With DFT-PBEsol, we obtain for the (101) facet of orthorhombic LaNiRu (space group Imma, no. 74) (without spin polarization) a surface energy of 1.48 J/m2.
With r2SCAN+rVV10, we obtain for the (100) facet of tetragonal Ag₈PbMg₂₅In₆Te₄₀ (space group P4̄, no. 81) (remark: perhaps lowered by a distortion) a surface energy of 0.52 J/m2.
Calculations on the (100) surface of FeSb8(BF4)7F36 (space group Cm) with r2SCAN+rVV10 yield a surface energy of 0.13 J/m2.
Calculations on the (211̄) facet of monoclinic La₁₅CuO₂₄ (space group C2, no. 5) with DFT-r2SCAN (remark: may be polar) yield a surface energy of 0.76 J/m2.
With DFT-r2SCAN, we obtain for the (001) facet of orthorhombic Y₂PbSnGe₂ (space group Pmmn, no. 59) a surface energy of 0.26 J/m2.
With r2SCAN+rVV10, we obtain for the (110) facet of orthorhombic BeSiP₂ (space group Pna2₁, no. 33) (remark: may be polar) a surface energy of 1.29 J/m2.
With DFT-r2SCAN, we obtain for the (01-12) surface of Lu2W3O12 (space group R-3c) a surface energy of 0.42 J/m2.
Calculations on the (110) surface of Cu2GaAlTe4 (space group I-4) with DFT-r2SCAN yield a surface energy of 0.38 J/m2.
Calculations on the (321) facet of quadruple perovskite BiMn₇O₁₂ (space group C2/m, no. 12) with DFT-r2SCAN yield a surface energy of 1.14 J/m2.
With DFT-r2SCAN, we obtain for the (010) surface of BiGaO3 (space group Pcca) (remark: may be polar) a surface energy of 1.99 J/m2.
Calculations on the (1̄11) facet of triclinic NaGdZn₆V₁₆O₄₈ (space group P1, no. 1) with DFT-r2SCAN yield a surface energy of 0.54 J/m2.
With DFT-r2SCAN, we obtain for the (001) facet of tetragonal Ni₃Al₂Ge (space group P4/mmm, no. 123) (without spin polarization) a surface energy of 1.17 J/m2.
Calculations on the (001) facet of orthorhombic LaBi₂Cu₃O₃Se₃ (space group Pmmn, no. 59) with DFT-r2SCAN yield a surface energy of 0.66 J/m2.
Calculations on the (021) facet of orthorhombic TiMnCo (space group Cmcm, no. 63) with DFT-r2SCAN yield a surface energy of 2.47 J/m2.
Calculations on the (110) surface of RhHg4 (space group Im-3m) with r2SCAN+rVV10 yield a surface energy of 0.86 J/m2.
With DFT-r2SCAN, we obtain for the (011) facet of monoclinic MgCdHf₂N₄ (space group P2/c, no. 13) a surface energy of 1.29 J/m2.